Relaxed structures from a DFT study of interstitial Co at the perfect 60° dislocation in Si (Fd-3m)

They can include metastable forms and reference structures, such as a clean host or a free molecule. Learned potentials proposed many of the starting structures, and made any amorphous part.

The defect in the dipole's cell (CoSi576, charge -1), relaxed in r2SCAN:
577
Lattice="18.2425 -18.9558 -1.0481 21.6862 18.9558 0.6063 0 0 15.3992" pbc="T T T"
Si 23.848 -0.396 -0.19
Si 25.995 0.447 -0.206
Si 17.627 -2.758 -0.063
Si 19.837 -16.198 0.012
Si 22.116 -15.396 0.023
Si 20.051 -6.717 0.049
Si 22.263 -5.92 0.047
Si 15.476 -3.592 0.006
Si 22.109 -3.555 -0.036
Si 24.317 -2.736 -0.018
Si 15.498 -15.427 0.051
Si 15.652 -13.077 0.134
Si 22.281 -13.03 0.071
Si 24.552 -12.269 0.111
Si 17.855 -12.242 0.087
Si 17.897 -9.884 0.106
Si 24.595 -9.877 0.107
Si 20.107 -9.079 0.081
Si 13.499 -6.822 0.147
Si 26.836 -6.66 0.119
Si 15.642 -5.943 0.087
Si 29.073 -3.335 0.134
Si 11.289 -3.175 0.144
Si 13.545 -9.139 0.179
Si 26.848 -9.082 0.165
Si 29.083 -5.78 0.182
Si 31.492 -2.691 0.346
Si 10.884 -0.926 0.33
Si 11.338 -9.846 0.357
Si 32.217 -0.412 0.439
Si 9.121 -6.137 0.483
Si 38.789 -0.423 0.51
Si 34.474 0.321 0.546
Si 6.906 -6.78 0.605
Si 9.133 -3.851 0.588
Si 34.974 2.733 0.679
Si 4.972 -2.741 0.757
Si 30.852 3.827 0.883
Si 33.021 6.81 0.913
Si 5.421 -0.406 0.97
Si 7.697 0.315 1.038
Si 1.136 0.419 0.975
Si 30.822 6.118 0.998
Si 29.073 0.91 1.147
Si 8.4 2.621 1.133
Si 28.598 9.868 1.141
Si 28.682 3.161 1.328
Si 10.842 3.288 1.341
Si 10.843 5.74 1.295
Si 26.445 6.822 1.335
Si 13.086 9.052 1.312
Si 26.397 9.14 1.307
Si 24.29 13.074 1.349
Si 17.681 5.909 1.431
Si 24.304 5.939 1.393
Si 13.095 6.628 1.358
Si 19.892 6.71 1.43
Si 19.834 9.074 1.399
Si 15.341 9.853 1.371
Si 22.045 9.881 1.375
Si 15.383 12.245 1.368
Si 22.085 12.241 1.394
Si 17.65 13.026 1.408
Si 24.437 15.426 1.418
Si 15.627 2.724 1.493
Si 22.321 2.75 1.54
Si 17.837 3.545 1.513
Si 24.472 3.585 1.472
Si 17.802 15.398 1.451
Si 20.09 16.193 1.472
Si 13.975 -0.456 1.672
Si 20.55 -0.411 1.721
Si 27.205 -0.293 1.748
Si 16.115 0.388 1.66
Si 22.73 0.408 1.726
Si 18.768 -15.391 1.944
Si 18.756 -3.565 1.878
Si 25.544 -3.498 1.941
Si 14.372 -2.806 1.925
Si 20.942 -2.759 1.866
Si 16.533 -16.227 1.962
Si 18.94 -13.033 2.001
Si 21.176 -12.232 1.996
Si 21.225 -9.865 2.005
Si 16.799 -9.095 2.037
Si 23.461 -9.077 2.021
Si 16.738 -6.742 2.011
Si 23.421 -6.698 1.984
Si 18.923 -5.925 1.966
Si 25.654 -5.884 2.02
Si 12.357 -3.9 2.048
Si 27.784 -2.613 1.996
Si 14.587 -12.263 2.067
Si 14.616 -9.925 2.097
Si 27.974 -9.926 2.109
Si 30.225 -6.631 2.132
Si 12.431 -6.182 2.125
Si 32.513 -5.896 2.242
Si 31.194 0.694 2.25
Si 10.233 -9.144 2.318
Si 32.627 -3.513 2.277
Si 34.964 -2.755 2.342
Si 10.222 -6.847 2.374
Si 8.112 -2.946 2.55
Si 35.513 -0.419 2.466
Si 37.776 0.397 2.455
Si 5.857 -5.959 2.554
Si 33.98 3.593 2.638
Si 5.923 -3.63 2.65
Si 10.837 -0.893 2.776
Si 31.779 2.917 2.761
Si 34.071 5.929 2.773
Si 2.179 -0.394 2.9
Si 4.464 0.413 2.938
Si 8.557 -0.663 2.959
Si 4.958 2.746 2.995
Si 29.726 6.823 2.974
Si 29.7 9.129 3.036
Si 7.301 3.469 3.06
Si 7.424 5.858 3.092
Si 27.558 6.049 3.24
Si 9.711 6.597 3.196
Si 11.961 9.894 3.219
Si 25.307 9.941 3.226
Si 12.151 2.624 3.321
Si 14.289 5.872 3.304
Si 16.523 6.686 3.343
Si 23.197 6.731 3.318
Si 16.48 9.064 3.306
Si 23.135 9.086 3.294
Si 18.715 9.86 3.323
Si 18.761 12.23 3.331
Si 25.334 12.268 3.26
Si 20.999 13.032 3.329
Si 25.578 2.798 3.411
Si 14.4 3.49 3.383
Si 21.184 3.56 3.445
Si 27.669 3.723 3.357
Si 21.012 5.919 3.362
Si 21.166 15.393 3.386
Si 23.409 16.227 3.371
Si 12.688 0.305 3.5
Si 19.002 2.747 3.459
Si 17.226 -0.422 3.627
Si 19.392 0.401 3.618
Si 23.935 -0.388 3.676
Si 26.104 0.487 3.674
Si 22.11 -3.552 3.812
Si 17.633 -2.766 3.793
Si 24.325 -2.738 3.834
Si 19.83 -16.193 3.859
Si 15.482 -15.431 3.901
Si 22.109 -15.388 3.87
Si 22.28 -13.024 3.919
Si 17.851 -12.249 3.936
Si 20.105 -9.081 3.929
Si 20.051 -6.717 3.895
Si 15.639 -5.955 3.941
Si 22.264 -5.919 3.895
Si 15.486 -3.6 3.85
Si 11.212 -2.993 3.859
Si 15.642 -13.076 3.973
Si 24.55 -12.262 3.957
Si 17.894 -9.888 3.955
Si 24.596 -9.871 3.955
Si 26.85 -9.076 4.013
Si 13.51 -6.87 4.05
Si 26.839 -6.652 3.967
Si 29.088 -5.768 4.027
Si 29.08 -3.318 3.976
Si 13.546 -9.182 4.055
Si 11.341 -9.909 4.197
Si 31.501 -2.651 4.183
Si 32.068 -0.316 4.2
Si 9.129 -6.088 4.326
Si 34.406 0.414 4.347
Si 6.916 -6.756 4.447
Si 9.124 -3.789 4.416
Si 38.802 -0.43 4.368
Si 4.994 -2.742 4.623
Si 34.939 2.739 4.551
Si 33.027 6.736 4.734
Si 1.123 0.426 4.818
Si 30.82 3.773 4.766
Si 5.519 -0.418 4.862
Si 30.813 6.074 4.859
Si 7.865 0.294 4.975
Si 8.432 2.627 4.993
Si 28.602 9.889 4.986
Si 10.849 5.745 5.149
Si 26.432 6.86 5.13
Si 26.394 9.171 5.127
Si 10.857 3.296 5.199
Si 24.304 5.944 5.238
Si 13.099 6.631 5.209
Si 13.088 9.054 5.163
Si 15.342 9.85 5.224
Si 22.045 9.882 5.227
Si 15.387 12.241 5.221
Si 22.084 12.244 5.248
Si 24.294 13.07 5.211
Si 15.618 2.723 5.341
Si 28.729 2.986 5.317
Si 24.465 3.589 5.325
Si 17.679 5.904 5.282
Si 19.89 6.709 5.284
Si 19.833 9.076 5.252
Si 17.654 13.017 5.26
Si 17.818 15.383 5.307
Si 24.449 15.426 5.283
Si 20.096 16.189 5.322
Si 22.315 2.756 5.382
Si 17.835 3.538 5.364
Si 13.844 -0.502 5.495
Si 16.013 0.375 5.495
Si 22.721 0.411 5.544
Si 20.556 -0.412 5.553
Si 18.76 -3.57 5.731
Si 20.943 -2.76 5.716
Si 27.251 -0.322 5.671
Si 16.519 -16.234 5.813
Si 18.76 -15.399 5.795
Si 21.173 -12.236 5.847
Si 23.417 -6.703 5.834
Si 18.929 -5.928 5.817
Si 12.285 -3.736 5.811
Si 25.54 -3.508 5.792
Si 14.374 -2.811 5.762
Si 18.935 -13.04 5.852
Si 14.603 -12.277 5.924
Si 21.221 -9.869 5.856
Si 16.804 -9.094 5.887
Si 23.458 -9.082 5.871
Si 16.746 -6.74 5.862
Si 12.384 -6.062 5.939
Si 25.651 -5.891 5.872
Si 27.787 -2.642 5.853
Si 14.632 -9.95 5.956
Si 27.976 -9.92 5.958
Si 30.227 -6.621 5.98
Si 10.244 -9.15 6.147
Si 32.513 -5.88 6.085
Si 32.633 -3.49 6.116
Si 10.219 -6.844 6.207
Si 34.973 -2.757 6.189
Si 31.375 0.645 6.214
Si 35.465 -0.424 6.264
Si 37.748 0.387 6.291
Si 5.873 -5.955 6.409
Si 8.171 -2.941 6.423
Si 29.096 0.882 6.39
Si 5.966 -3.622 6.514
Si 34.016 3.619 6.531
Si 31.831 2.925 6.631
Si 34.082 5.947 6.632
Si 2.152 -0.387 6.734
Si 4.421 0.426 6.75
Si 4.955 2.752 6.835
Si 29.721 6.838 6.816
Si 8.758 -0.718 6.916
Si 7.299 3.484 6.899
Si 7.422 5.869 6.937
Si 29.706 9.141 6.878
Si 9.71 6.604 7.044
Si 27.587 3.895 7.131
Si 27.511 6.176 7.057
Si 23.141 9.087 7.145
Si 11.963 9.901 7.067
Si 25.325 9.915 7.086
Si 25.351 12.254 7.115
Si 12.154 2.592 7.179
Si 14.396 3.48 7.236
Si 14.286 5.864 7.156
Si 21.021 5.917 7.213
Si 16.521 6.68 7.193
Si 23.206 6.733 7.169
Si 16.48 9.058 7.155
Si 18.712 9.862 7.177
Si 18.756 12.234 7.189
Si 20.994 13.033 7.182
Si 21.157 15.393 7.241
Si 23.393 16.233 7.216
Si 19.008 2.747 7.31
Si 25.575 2.794 7.254
Si 21.193 3.556 7.3
Si 17.225 -0.418 7.444
Si 12.75 0.277 7.423
Si 23.826 -0.401 7.513
Si 19.404 0.4 7.451
Si 25.966 0.441 7.5
Si 17.626 -2.76 7.636
Si 19.832 -16.197 7.71
Si 22.113 -15.396 7.721
Si 20.048 -6.72 7.748
Si 22.259 -5.924 7.745
Si 15.475 -3.596 7.705
Si 22.105 -3.559 7.662
Si 24.312 -2.739 7.68
Si 15.496 -15.434 7.769
Si 15.647 -13.083 7.834
Si 22.28 -13.03 7.77
Si 24.552 -12.267 7.809
Si 17.852 -12.248 7.788
Si 17.894 -9.889 7.805
Si 24.597 -9.874 7.806
Si 20.104 -9.083 7.78
Si 13.498 -6.831 7.845
Si 26.842 -6.652 7.817
Si 15.64 -5.948 7.785
Si 29.093 -3.313 7.832
Si 11.289 -3.175 7.842
Si 13.543 -9.15 7.875
Si 26.851 -9.077 7.864
Si 29.093 -5.766 7.88
Si 11.345 -9.886 8.045
Si 31.531 -2.647 8.041
Si 10.884 -0.926 8.028
Si 32.231 -0.34 8.134
Si 9.121 -6.136 8.178
Si 38.774 -0.419 8.228
Si 34.504 0.396 8.232
Si 6.907 -6.783 8.304
Si 9.132 -3.85 8.285
Si 34.962 2.729 8.428
Si 4.97 -2.741 8.456
Si 30.819 3.824 8.599
Si 33.039 6.76 8.586
Si 5.421 -0.406 8.668
Si 7.696 0.316 8.737
Si 1.126 0.42 8.68
Si 30.825 6.113 8.703
Si 29.039 0.915 8.828
Si 8.399 2.622 8.831
Si 28.6 9.864 8.841
Si 28.656 3.165 9.035
Si 10.842 3.288 9.039
Si 10.843 5.74 8.993
Si 26.447 6.82 9.036
Si 13.087 9.052 9.01
Si 26.398 9.139 9.007
Si 24.289 13.074 9.049
Si 17.682 5.908 9.13
Si 24.305 5.938 9.095
Si 13.096 6.628 9.056
Si 19.892 6.711 9.13
Si 19.834 9.075 9.099
Si 15.342 9.85 9.068
Si 22.045 9.882 9.075
Si 15.386 12.242 9.064
Si 22.084 12.242 9.095
Si 17.65 13.031 9.119
Si 24.435 15.426 9.118
Si 15.629 2.724 9.193
Si 22.325 2.75 9.243
Si 17.839 3.544 9.213
Si 24.478 3.584 9.177
Si 17.806 15.406 9.178
Si 20.092 16.196 9.181
Si 13.975 -0.456 9.371
Si 20.548 -0.411 9.425
Si 27.186 -0.299 9.448
Si 16.116 0.387 9.36
Si 22.727 0.407 9.434
Si 18.771 -15.392 9.646
Si 18.756 -3.566 9.577
Si 25.539 -3.501 9.635
Si 14.373 -2.806 9.624
Si 20.941 -2.759 9.566
Si 16.538 -16.227 9.677
Si 18.939 -13.033 9.703
Si 21.176 -12.233 9.696
Si 21.224 -9.866 9.704
Si 16.798 -9.097 9.736
Si 23.46 -9.079 9.72
Si 16.737 -6.743 9.71
Si 23.419 -6.7 9.682
Si 18.922 -5.926 9.665
Si 25.652 -5.887 9.718
Si 12.358 -3.901 9.746
Si 27.777 -2.619 9.689
Si 14.585 -12.268 9.769
Si 14.613 -9.928 9.795
Si 27.973 -9.928 9.808
Si 30.222 -6.635 9.829
Si 12.432 -6.183 9.821
Si 32.512 -5.904 9.933
Si 31.145 0.679 9.946
Si 10.235 -9.149 9.999
Si 32.623 -3.525 9.97
Si 10.224 -6.85 10.063
Si 34.951 -2.733 10.067
Si 8.113 -2.945 10.247
Si 35.463 -0.38 10.201
Si 37.749 0.401 10.176
Si 5.857 -5.959 10.252
Si 5.924 -3.63 10.348
Si 33.977 3.571 10.393
Si 10.838 -0.893 10.474
Si 31.769 2.893 10.464
Si 34.07 5.914 10.478
Si 2.179 -0.393 10.6
Si 4.465 0.413 10.637
Si 8.559 -0.663 10.657
Si 4.958 2.746 10.693
Si 29.731 6.82 10.678
Si 29.703 9.126 10.738
Si 7.3 3.469 10.758
Si 7.423 5.857 10.791
Si 27.562 6.049 10.942
Si 9.71 6.595 10.894
Si 11.96 9.892 10.916
Si 25.308 9.941 10.926
Si 12.151 2.623 11.02
Si 14.288 5.872 11.003
Si 16.523 6.686 11.042
Si 23.197 6.73 11.018
Si 16.481 9.064 11.005
Si 23.136 9.086 10.993
Si 18.715 9.86 11.024
Si 18.761 12.23 11.036
Si 25.335 12.268 10.959
Si 20.999 13.032 11.031
Si 25.586 2.798 11.12
Si 14.399 3.49 11.081
Si 21.187 3.56 11.146
Si 27.676 3.724 11.076
Si 21.013 5.919 11.061
Si 21.166 15.393 11.093
Si 23.409 16.227 11.073
Si 12.688 0.304 11.199
Si 19.003 2.748 11.16
Si 17.226 -0.421 11.328
Si 19.392 0.401 11.321
Si 23.944 -0.386 11.382
Si 26.117 0.488 11.386
Si 15.487 -3.598 11.549
Si 22.112 -3.549 11.511
Si 17.635 -2.764 11.493
Si 24.327 -2.737 11.533
Si 19.836 -16.195 11.559
Si 15.503 -15.412 11.615
Si 22.112 -15.39 11.57
Si 22.279 -13.026 11.619
Si 17.857 -12.237 11.638
Si 20.109 -9.076 11.628
Si 20.054 -6.713 11.595
Si 15.64 -5.952 11.64
Si 22.266 -5.917 11.594
Si 11.213 -2.994 11.556
Si 15.651 -13.063 11.676
Si 24.548 -12.266 11.657
Si 17.898 -9.88 11.654
Si 24.591 -9.878 11.654
Si 26.844 -9.087 11.713
Si 13.511 -6.865 11.748
Si 26.827 -6.669 11.666
Si 29.07 -5.796 11.725
Si 29.043 -3.361 11.669
Si 13.548 -9.176 11.752
Si 31.973 -0.432 11.846
Si 11.337 -9.885 11.889
Si 31.438 -2.733 11.861
Si 9.13 -6.089 12.019
Si 6.917 -6.754 12.146
Si 9.125 -3.791 12.112
Si 38.801 -0.43 12.07
Si 34.253 0.388 12.08
Si 4.997 -2.742 12.322
Si 34.971 2.782 12.315
Si 33.019 6.765 12.415
Si 1.124 0.424 12.519
Si 30.85 3.762 12.474
Si 5.522 -0.417 12.559
Si 30.819 6.068 12.565
Si 7.867 0.293 12.674
Si 8.432 2.627 12.692
Si 28.603 9.892 12.685
Si 10.849 5.744 12.848
Si 26.434 6.86 12.831
Si 26.395 9.172 12.827
Si 10.857 3.295 12.898
Si 24.306 5.945 12.938
Si 13.099 6.63 12.908
Si 13.087 9.053 12.862
Si 15.342 9.85 12.921
Si 22.045 9.881 12.926
Si 15.385 12.24 12.918
Si 22.087 12.242 12.947
Si 24.296 13.07 12.91
Si 15.617 2.724 13.04
Si 28.754 2.986 13.036
Si 24.467 3.59 13.029
Si 17.678 5.905 12.982
Si 19.89 6.708 12.983
Si 19.834 9.073 12.951
Si 17.651 13.02 12.963
Si 17.805 15.389 13.018
Si 24.453 15.425 12.982
Si 20.09 16.19 13.027
Si 22.318 2.757 13.083
Si 17.833 3.539 13.063
Si 13.843 -0.501 13.195
Si 16.012 0.376 13.195
Si 22.727 0.413 13.247
Si 20.561 -0.41 13.255
Si 18.764 -3.565 13.431
Si 20.947 -2.757 13.416
Si 27.308 -0.306 13.373
Si 16.541 -16.23 13.513
Si 18.774 -15.395 13.496
Si 21.176 -12.235 13.547
Si 23.417 -6.702 13.534
Si 18.934 -5.921 13.516
Si 12.285 -3.733 13.51
Si 25.54 -3.505 13.492
Si 14.374 -2.81 13.462
Si 18.939 -13.035 13.552
Si 14.623 -12.246 13.626
Si 21.222 -9.867 13.555
Si 16.813 -9.08 13.587
Si 23.459 -9.082 13.571
Si 16.75 -6.729 13.562
Si 12.384 -6.059 13.639
Si 25.651 -5.891 13.572
Si 27.786 -2.643 13.552
Si 12.387 -12.872 13.74
Si 14.641 -9.925 13.657
Si 27.972 -9.925 13.658
Si 30.217 -6.633 13.68
Si 10.241 -9.138 13.846
Si 32.504 -5.896 13.784
Si 32.596 -3.511 13.811
Si 10.216 -6.835 13.905
Si 34.926 -2.753 13.883
Si 31.481 0.604 13.88
Si 35.467 -0.416 13.956
Si 37.748 0.396 13.986
Si 5.874 -5.953 14.108
Si 8.173 -2.944 14.122
Si 29.175 0.896 14.111
Co 33.893 1.533 14.094
Si 5.968 -3.621 14.213
Si 34.085 3.801 14.227
Si 31.909 2.932 14.326
Si 2.159 -0.389 14.43
Si 4.426 0.424 14.448
Si 4.957 2.751 14.536
Si 29.721 6.844 14.513
Si 8.759 -0.72 14.616
Si 7.3 3.482 14.599
Si 7.421 5.867 14.637
Si 29.704 9.147 14.577
Si 9.709 6.6 14.744
Si 27.597 3.894 14.836
Si 27.514 6.176 14.757
Si 23.141 9.087 14.844
Si 11.959 9.893 14.767
Si 25.325 9.916 14.785
Si 25.353 12.254 14.814
Si 12.153 2.592 14.879
Si 14.395 3.48 14.935
Si 14.284 5.864 14.856
Si 21.02 5.917 14.912
Si 16.519 6.681 14.893
Si 23.205 6.733 14.868
Si 16.478 9.06 14.856
Si 18.712 9.857 14.874
Si 18.758 12.226 14.884
Si 20.995 13.029 14.88
Si 21.161 15.389 14.937
Si 23.396 16.231 14.914
Si 19.005 2.748 15.009
Si 25.582 2.797 14.955
Si 21.19 3.556 14.998
Si 17.225 -0.416 15.143
Si 12.749 0.277 15.124
Si 19.403 0.401 15.15
